{"compound": "the reaction Ir(EtCp)(cod)* + O* → Ir(EtCp)* + cyclo[CH(O)CH2CH2CHCHCH2CH2CH]* on Ir(211)", "system": "cod: 1,5-cyclooctadiene", "method": "harmonic transition-state theory on optB88-vdW//rev-vdW-DF2", "remark": "the same calculation in rev-vdW-DF2 missed its lab check on barriers; an adsorbate's ring lies on the surface, and has nearly left its metal; the barrier may be far too high, as the path may not begin at the reactant's lowest pose; only an estimate, as no saddle converged", "log10 of the forward rate coefficient in s⁻¹ per surface site at 200 °C, for unit coverages of the reactants": -13.1, "log10 of the forward rate coefficient in s⁻¹ per surface site at 300 °C, for unit coverages of the reactants": -8.2, "log10 of the forward rate coefficient in s⁻¹ per surface site at 400 °C, for unit coverages of the reactants": -4.7, "common logarithm of the rate constant of the back reaction in s⁻¹ per site, at 300 °C and unit coverages": -14.5}
{"compound": "the reaction CHCHCHCHCH* → CHCHCHCHC* + H* on Pt(111)", "method": "harmonic transition-state theory on r²SCAN+rVV10//rev-vdW-DF2", "remark": "the same calculation in rev-vdW-DF2 missed its lab check on barriers", "base-10 logarithm of the forward reaction rate constant in s⁻¹ at 200 °C": 9.8, "base-10 logarithm of the forward reaction rate constant in s⁻¹ at 300 °C": 10.4, "base-10 logarithm of the forward reaction rate constant in s⁻¹ at 400 °C": 10.9, "common logarithm of the rate constant of the back reaction in s⁻¹ per site, at 300 °C and unit coverages": 6.8}
{"compound": "(CH₃)₂NNH₂* → CH₃N(CH₂)NH₂* + H* on Mo(110) precovered with 2.9 (CH₃)₃CN/nm²", "system": "slab cell with a surface area of 1.75 nm²", "method": "harmonic transition-state theory on RPBE//rev-vdW-DF2", "remark": "may be too fast, as any rise to the separated fragments isn't counted; the reactant is unbound in this method, so this means little", "base-10 logarithm of the forward reaction rate constant in s⁻¹ at 200 °C": 2.7, "base-10 logarithm of the forward reaction rate constant in s⁻¹ at 300 °C": 4.2, "base-10 logarithm of the forward reaction rate constant in s⁻¹ at 400 °C": 5.4}
{"compound": "reaction Si2Cl6* → 2 SiCl3* on Ni/Si-terminated NiSi(010) (axes b < a < c)", "method": "harmonic transition-state theory on rev-vdW-DF2", "remark": "this method missed its lab check on barriers; a lower path, on which other bonds change too, may exist; DFT didn't follow the whole path", "base-10 logarithm of the forward reaction rate constant in s⁻¹ at 200 °C": 9.5, "base-10 logarithm of the forward reaction rate constant in s⁻¹ at 300 °C": 10.0, "base-10 logarithm of the forward reaction rate constant in s⁻¹ at 400 °C": 10.3, "common logarithm of the rate constant of the back reaction in s⁻¹ per site, at 300 °C and unit coverages": -4.5, "log10 of the probability of reaction per surface impingement from the gas at 300 °C": -2.7}
{"compound": "reaction Mo(C6H6)* → Mo* + C6H6* on Mo/Si-terminated tetragonal MoSi2(110)", "method": "harmonic transition-state theory on RPBE//rev-vdW-DF2", "base-10 logarithm of the forward reaction rate constant in s⁻¹ at 200 °C": -8.0, "base-10 logarithm of the forward reaction rate constant in s⁻¹ at 300 °C": -4.2, "base-10 logarithm of the forward reaction rate constant in s⁻¹ at 400 °C": -1.5, "common logarithm of the rate constant of the back reaction in s⁻¹ per site, at 300 °C and unit coverages": 10.6}
{"compound": "the reaction Al(hfac)(CH3)2* → Al(CH3)2* + hfac* on Al/Cu-terminated θ-CuAl2(101)", "system": "hfac: hexafluoroacetylacetonate", "method": "harmonic transition-state theory on rev-vdW-DF2", "remark": "this method missed its lab check on barriers; no saddle, and the path may rise further", "base-10 logarithm of the forward reaction rate constant in s⁻¹ at 200 °C": 6.3, "base-10 logarithm of the forward reaction rate constant in s⁻¹ at 300 °C": 7.8, "base-10 logarithm of the forward reaction rate constant in s⁻¹ at 400 °C": 8.9, "log10 of the probability of reaction per surface impingement from the gas at 300 °C": 0.0}
{"compound": "dissociation of adsorbed AlH(CH₃)₂ into adsorbed AlH(CH₃) and CH₃ on Al-terminated Al₃Ta(110) with 5.7 preadsorbed I atoms per nm²", "system": "slab cell with a surface area of 1.4 nm²", "method": "harmonic transition-state theory on RPBE//rev-vdW-DF2", "remark": "an adsorbed state may be short-lived; the layer rearranges into a higher form than its reference, and a lower one may exist; only an estimate, as no saddle converged; further bonds break past the saddle", "base-10 logarithm of the forward reaction rate constant in s⁻¹ at 200 °C": 4.4, "base-10 logarithm of the forward reaction rate constant in s⁻¹ at 300 °C": 5.6, "base-10 logarithm of the forward reaction rate constant in s⁻¹ at 400 °C": 6.4}
{"compound": "reaction AlCpCl* → Al(Cp)* + Cl* on Al-terminated Ni2Al3(10-11)", "method": "harmonic transition-state theory on optB88-vdW//rev-vdW-DF2", "remark": "the same calculation in rev-vdW-DF2 missed its lab check on barriers; the saddle has no imaginary mode on a rigid slab; the saddle is mainly another motion than the bond's breaking", "base-10 logarithm of the forward reaction rate constant in s⁻¹ at 200 °C": 11.2, "base-10 logarithm of the forward reaction rate constant in s⁻¹ at 300 °C": 11.7, "base-10 logarithm of the forward reaction rate constant in s⁻¹ at 400 °C": 12.0, "common logarithm of the rate constant of the back reaction in s⁻¹ per site, at 300 °C and unit coverages": 9.2}
{"compound": "Langmuir–Hinshelwood step cyclo[C(O)CHCH₂CHCHCHCHCH](a) + O(a) → cyclo[C(O)CCH₂CHCHCHCHCH](a) + OH(a) over Rh(100)", "method": "harmonic transition-state theory on r²SCAN+rVV10//rev-vdW-DF2", "remark": "the same calculation in rev-vdW-DF2 missed its lab check on barriers", "log10 of the forward rate coefficient in s⁻¹ per surface site at 200 °C, for unit coverages of the reactants": 2.1, "log10 of the forward rate coefficient in s⁻¹ per surface site at 300 °C, for unit coverages of the reactants": 3.9, "log10 of the forward rate coefficient in s⁻¹ per surface site at 400 °C, for unit coverages of the reactants": 5.2, "common logarithm of the rate constant of the back reaction in s⁻¹ per site, at 300 °C and unit coverages": 7.9}
{"compound": "reaction Al(N(CH3)2)2F* → Al(N(CH3)2)F* + N(CH3)2* on Al-terminated D023-ZrAl3(110)", "method": "harmonic transition-state theory on r²SCAN+rVV10//rev-vdW-DF2", "remark": "the same calculation in rev-vdW-DF2 missed its lab check on barriers", "base-10 logarithm of the forward reaction rate constant in s⁻¹ at 200 °C": 4.2, "base-10 logarithm of the forward reaction rate constant in s⁻¹ at 300 °C": 5.8, "base-10 logarithm of the forward reaction rate constant in s⁻¹ at 400 °C": 7.0, "common logarithm of the rate constant of the back reaction in s⁻¹ per site, at 300 °C and unit coverages": 4.3, "log10 of the probability of reaction per surface impingement from the gas at 300 °C": 0.0}
{"compound": "elementary step SiH₂Cl₂* → SiHCl₂* + H* on the EtCp-precovered (3.4 per nm²) Si-terminated CoSi₂(111) surface", "system": "slab cell with a surface area of 1.49 nm²", "method": "harmonic transition-state theory on rev-vdW-DF2", "remark": "this method missed its lab check on clean surfaces' barriers; the layer has a lower arrangement that the search missed; the barrier may be too high, as the path starts above the reactants' lowest state; DFT didn't follow the whole path", "base-10 logarithm of the forward reaction rate constant in s⁻¹ at 200 °C": 0.8, "base-10 logarithm of the forward reaction rate constant in s⁻¹ at 300 °C": 2.6, "base-10 logarithm of the forward reaction rate constant in s⁻¹ at 400 °C": 3.9, "log10(reaction probability per collision from the gas) at 300 °C, site blocking by the layer ignored": -10.3}
{"compound": "reaction Hf(HN(CH3)2)(N(CH3)2)2Cp(NH)* → Hf(N(CH3)2)2Cp(NH)* + HN(CH3)2* on Hf/N-terminated HfN(100)", "method": "harmonic transition-state theory on r²SCAN+rVV10//rev-vdW-DF2", "remark": "the same calculation in rev-vdW-DF2 missed its lab check on barriers; the barrier may be far too high, as the path may not begin at the reactant's lowest pose; no saddle, as the path falls straight to the products", "base-10 logarithm of the forward reaction rate constant in s⁻¹ at 200 °C": 2.7, "base-10 logarithm of the forward reaction rate constant in s⁻¹ at 300 °C": 4.3, "base-10 logarithm of the forward reaction rate constant in s⁻¹ at 400 °C": 5.5, "common logarithm of the rate constant of the back reaction in s⁻¹ per site, at 300 °C and unit coverages": -2.5}
{"compound": "the reaction CFO* → CF* + O* on Ru(0001) precovered with 9.8 O per nm²", "system": "1.02 nm² cell", "method": "harmonic transition-state theory on RPBE//rev-vdW-DF2", "remark": "the barrier may be too high, as the path starts above the reactants' lowest state; the layer rearranges into a higher form than its reference, and a lower one may exist", "base-10 logarithm of the forward reaction rate constant in s⁻¹ at 200 °C": -4.8, "base-10 logarithm of the forward reaction rate constant in s⁻¹ at 300 °C": -1.7, "base-10 logarithm of the forward reaction rate constant in s⁻¹ at 400 °C": 0.5, "common logarithm of the rate constant of the back reaction in s⁻¹ per site, at 300 °C and unit coverages": -0.7}
{"compound": "the reaction CH2CO* → CH2* + CO* on Al/Ru-terminated RuAl(110)", "method": "harmonic transition-state theory on optB88-vdW//rev-vdW-DF2", "remark": "the same calculation in rev-vdW-DF2 missed its lab check on barriers; the saddle is mainly another motion than the bond's breaking", "base-10 logarithm of the forward reaction rate constant in s⁻¹ at 200 °C": 6.5, "base-10 logarithm of the forward reaction rate constant in s⁻¹ at 300 °C": 7.7, "base-10 logarithm of the forward reaction rate constant in s⁻¹ at 400 °C": 8.5, "common logarithm of the rate constant of the back reaction in s⁻¹ per site, at 300 °C and unit coverages": 0.5, "log10 of the probability of reaction per surface impingement from the gas at 300 °C": 0.0}
{"compound": "Si₂Cl₆* splitting into 2 SiCl₃* on Si-terminated NbSi₂(101̄2) precovered with 7.8 Cl per nm²", "system": "slab cell with a surface area of 1.53 nm²", "method": "harmonic transition-state theory on optB88-vdW//rev-vdW-DF2", "remark": "the same calculation in rev-vdW-DF2 missed its lab check on clean surfaces' barriers; the surface itself rearranges; the layer rearranges into a lower form than its reference; counts from the reactant's rearranged layer; the top may be too high, as its layer is in a higher form than the reactant's; only an estimate, as no saddle converged; may be too fast, as any rise to the separated fragments isn't counted", "base-10 logarithm of the forward reaction rate constant in s⁻¹ at 200 °C": -29.2, "base-10 logarithm of the forward reaction rate constant in s⁻¹ at 300 °C": -21.6, "base-10 logarithm of the forward reaction rate constant in s⁻¹ at 400 °C": -16.2}
{"compound": "cyclo[C(CH₃)(SiH₂)CHCHCHCH]* + * → cyclo[C(CH₃)(SiH)CHCHCHCH]* + H* on Si-terminated ZrSi₂(021), Miller indices referred to axes with c < a < b", "method": "harmonic transition-state theory on RPBE//rev-vdW-DF2", "remark": "the barrier may be too low, as DFT didn't follow the whole path", "base-10 logarithm of the forward reaction rate constant in s⁻¹ at 200 °C": 12.9, "base-10 logarithm of the forward reaction rate constant in s⁻¹ at 300 °C": 13.1, "base-10 logarithm of the forward reaction rate constant in s⁻¹ at 400 °C": 13.1, "common logarithm of the rate constant of the back reaction in s⁻¹ per site, at 300 °C and unit coverages": 10.5}
{"compound": "Al(CH₃CH(CH₂)CH₃)Cl(ad) dissociation to AlCl(ad) + CH₃CH(CH₂)CH₃(ad) over NiAl(100) with Al termination", "method": "harmonic transition-state theory on RPBE//rev-vdW-DF2", "remark": "the saddle has no imaginary mode on a rigid slab; the barrier may be too low, as DFT didn't follow the whole path", "base-10 logarithm of the forward reaction rate constant in s⁻¹ at 200 °C": 8.1, "base-10 logarithm of the forward reaction rate constant in s⁻¹ at 300 °C": 8.9, "base-10 logarithm of the forward reaction rate constant in s⁻¹ at 400 °C": 9.4, "common logarithm of the rate constant of the back reaction in s⁻¹ per site, at 300 °C and unit coverages": 3.4}
{"compound": "reaction SiCl* → Cl* + Si* on Ru/Si-terminated CsCl-type RuSi(110) precovered with 14.4 Si per nm²", "system": "slab cell with a surface area of 0.97 nm²", "method": "harmonic transition-state theory on optB88-vdW//rev-vdW-DF2", "remark": "the same calculation in rev-vdW-DF2 missed its lab check on clean surfaces' barriers; the surface itself rearranges; an adsorbed state may be short-lived; the barrier may be too high, as the path starts above the reactants' lowest state; the saddle has no imaginary mode on a rigid slab", "base-10 logarithm of the forward reaction rate constant in s⁻¹ at 200 °C": 0.1, "base-10 logarithm of the forward reaction rate constant in s⁻¹ at 300 °C": 2.4, "base-10 logarithm of the forward reaction rate constant in s⁻¹ at 400 °C": 4.0, "common logarithm of the rate constant of the back reaction in s⁻¹ per site, at 300 °C and unit coverages": 1.8}
{"compound": "the reaction SiI3OCH(CH3)2* → CH3CH(CH3)O* + SiI3* on Si-terminated C49-TiSi2(021) (axes a < c < b)", "method": "harmonic transition-state theory on RPBE//rev-vdW-DF2", "remark": "only an estimate, as no saddle converged; further bonds break past the saddle; the reactant is unbound in this method, so this means little", "base-10 logarithm of the forward reaction rate constant in s⁻¹ at 200 °C": 5.5, "base-10 logarithm of the forward reaction rate constant in s⁻¹ at 300 °C": 6.6, "base-10 logarithm of the forward reaction rate constant in s⁻¹ at 400 °C": 7.3}
{"compound": "the reaction cyclo[CCHCHCHCHCH]* → CHCHCHCHCCH* on W(110)", "method": "harmonic transition-state theory on r²SCAN+rVV10//rev-vdW-DF2", "remark": "the same calculation in rev-vdW-DF2 missed its lab check on barriers", "base-10 logarithm of the forward reaction rate constant in s⁻¹ at 200 °C": 7.0, "base-10 logarithm of the forward reaction rate constant in s⁻¹ at 300 °C": 8.0, "base-10 logarithm of the forward reaction rate constant in s⁻¹ at 400 °C": 8.8, "log10 kb(300 °C) in s⁻¹, backward reaction": -6.9}
{"compound": "the reaction CF2C(O)CC(CF2)O* → CF2C(O)CC(CF)O* + F* on Al/Cu-terminated η2-CuAl(001) (axes b < c < a)", "method": "harmonic transition-state theory on rev-vdW-DF2", "remark": "this method missed its lab check on barriers; the saddle has no imaginary mode on a rigid slab", "base-10 logarithm of the forward reaction rate constant in s⁻¹ at 200 °C": 9.4, "base-10 logarithm of the forward reaction rate constant in s⁻¹ at 300 °C": 9.9, "base-10 logarithm of the forward reaction rate constant in s⁻¹ at 400 °C": 10.2, "common logarithm of the rate constant of the back reaction in s⁻¹ per site, at 300 °C and unit coverages": -4.5}
{"compound": "reaction Sc(acac)3* → Sc(acac)2* + acac* on Al/Sc-terminated Al3Sc(111) precovered with 1.5 acac per nm²", "system": "2.03 nm² cell, acac: acetylacetonate", "method": "harmonic transition-state theory on r²SCAN+rVV10//rev-vdW-DF2", "remark": "the same calculation in rev-vdW-DF2 missed its lab check on clean surfaces' barriers; the saddle has no imaginary mode on a rigid slab; DFT didn't follow the whole path; may be too fast, as any rise to the separated fragments isn't counted", "base-10 logarithm of the forward reaction rate constant in s⁻¹ at 200 °C": -0.9, "base-10 logarithm of the forward reaction rate constant in s⁻¹ at 300 °C": 1.5, "base-10 logarithm of the forward reaction rate constant in s⁻¹ at 400 °C": 3.2, "log10(reaction probability per collision from the gas) at 300 °C, site blocking by the layer ignored": -0.1}